O4PbZn2 in Fd-3m, No. 227 / DFT (PBE) / energy of formation -1.1 eV/atom
TaWCo6 in P-6m2 / DFT (LDA) (remark: doubtful: it includes the strain energy of another functional's geometry) / energy of formation -0.3 eV/atom
Mg7Li in P-6m2 / PET-OMAD-S (machine-learned potential) / energy of formation 0.0 eV/atom
GeS in Fm-3m, No. 225 / r2SCAN+rVV10 / energy of formation -0.2 eV/atom; vs observed: GeS (Pnma): formation enthalpy -69 kJ/mol (298 K)
Ga4SSe3 in P-6m2, No. 187 / PET-MAD-S 1.6+D3(BJ) (machine-learned potential) / energy of formation -0.7 eV/atom
AlCoNbNi in Pmmm, No. 47 / DFT (PBE) / energy of formation -0.3 eV/atom
Ag5PS4I2 in Amm2 / PET-OMat-S (machine-learned potential) / energy of formation -0.2 eV/atom
Pb4Sn3Se7 in R-3m / DFT (LDA) / energy of formation -0.5 eV/atom
O4SiSn in C2221, No. 20 / SevenNet-l3i5+D3(BJ) (machine-learned potential) / energy of formation -2.1 eV/atom
Ga3InP2Sb2 in R3m, No. 160 / DFT (r2SCAN) (remark: doubtful: it includes the strain energy of another functional's geometry) / energy of formation -0.3 eV/atom
Ca2HfO6Sn in P4/mmm, No. 123 / DFT (PBE) / energy of formation -2.6 eV/atom
S6SnSrTi2 in P4/mmm, No. 123 / DFT (PBE) / energy of formation -1.1 eV/atom